## cubic Zr4Co7Ge6 [Im-3m], aluminum incorporated on the cobalt sublattice (AlCo) (6-fold site), 1 in 14
HSE06 results
ΔE_sub: 1.49 eV

## monoclinic Y2Pd2Si [C2/m]
PBEsol results
D(E) averaged from about 0.4 eV below to about 0.4 eV above E_F: 0.637 states/eV per atom

## In4P2AsSb [I-4], Ge substituting for As, 1 in 5
r2SCAN results
remark: doubtful
ΔE_sub: 1.40 eV

## tetragonal AuAl [P4/nmm], neutral vacancy on the aluminum sublattice (VAl), 32-atom cell
HSE06 results
D(E) averaged from about 0.4 eV below to about 0.4 eV above E_F: 0.188 states/eV per atom

## Pb5STe4 [C2/m]
PBEsol results
softest optical mode frequency at q = 0 (negative if unstable): 32.60 cm-1

## (100) tetragonal ScMnPt2 surface [I4/mmm], 8.2 Å film
PBEsol results
work function Φ: 4.16 eV

## (001) monoclinic ScCr2Te4 surface [C2/m], 18.4 Å film
rev-vdW-DF2 results
net magnetization: 0.97 μB/atom

## Pt7Ni2, thin film exposing the (11-20) face, about 7 Å thick ({211} on the underlying cubic axes)
HSE06 results
D(E) averaged from about 0.2 eV below to about 0.2 eV above E_F: 0.573 states/eV per atom
spin polarisation of the electronic states near the Fermi level: -29.32 %
maximum site-projected spin moment: 1.498 μ_B

## hexagonal MgTa3B8 [P6/mmm], neutral hydrogen interstitial (H_i), 48-atom cell
HSE06 results
D(E) averaged from about 0.4 eV below to about 0.4 eV above E_F: 0.182 states/eV per atom

## cubic Co3Sn7 [Im-3m], antimony incorporated on the tin sublattice (SbSn) (7-fold site), 1 in 28
r2SCAN results
lattice parameter a: 9.176 Å
⟨d_NN⟩ (dopant site, 7-fold coordination): 2.832 Å
relative change in volume per atom: 0.305 %

## rhombohedral CsCrSe2 [R3m]
PBEsol results
theoretical E_gap: 0.93 eV

## tetragonal K2CaCdSb2 [P-4m2], zinc incorporated on the cadmium sublattice (ZnCd), 1 in 4
PBEsol results
ΔE_sub: 0.42 eV

## HoVO4 [I41/amd], (100) surface, 7.1 Å film
PBEsol results
IP: 6.41 eV

## monoclinic ordered AlP0.8Sb0.2 [Cm]
r²SCAN+rVV10 results
theoretical widest DOS gap near the Fermi level E_F: 0.892 eV
theoretical occupied-unoccupied gap: 0.892 eV

## V5Mo7 [C2/m], (100) surface, 12.9 Å film
r²SCAN+SOC results
remark: doubtful: it includes the strain energy of another functional's geometry
E_surf: 3.01 J m⁻²

## trigonal AgAlS2 (silver aluminum sulfide) [P3m1], mercury incorporated on the aluminum sublattice (HgAl), 1 in 9
r²SCAN+rVV10 results
ΔE_sub: 4.08 eV

## TiNi4 [I4/m], (110) surface, 7.9 Å film
r²SCAN+rVV10 results
work function Φ: 4.42 eV

## (100) monoclinic V9Ir surface [C2/m], 18.0 Å film
HSEsol results
work function Φ: 3.86 eV

## TiV3O6 [R3m], neutral Ti-on-V antisite (site 3 of 3), 30-atom cell, from the pure elements
PBEsol results
E_f: -1.05 eV

## post-perovskite magnesium metagermanate [Cmcm], molybdenum incorporated on the germanium sublattice (MoGe), 1 in 6
LDA results
remark: doubtful: differences from other cells or methods may come from unequal k-meshes, smearings or other settings
maximum site-projected spin moment: 1.411 μ_B

## orthorhombic Ba3SiCl2 [Immm], tellurium incorporated on the chlorine sublattice (TeCl), 1 in 10
PBEsol+D3 results
remark: doubtful: it includes the strain energy of another functional's geometry
ΔE_sub: 1.21 eV

## (100) orthorhombic HfMoN2 surface [Pnma], 5.4 Å film
HSE06 results
remark: doubtful: it includes the strain energy of another functional's geometry
E_surf: 2.94 J m⁻²

## (100) monoclinic TlNbOF4 surface [C2], 9.3 Å film
HSE06 results
conduction band minimum below the vacuum level: 3.60 eV

## AgIn2AsSe2 [I-4m2], (100) surface, 8.5 Å film
r²SCAN+D3(BJ)-ATM results
conduction band minimum below the vacuum level: 4.65 eV